Computed values

Crystal & Space group & System & Functional & Calculated minimum direct band gap [eV] \\
\hline
Mo4SeTe7 & P3m1 & -1% uniaxial strain along [1-100] & GLLB-SC & 0.805 \\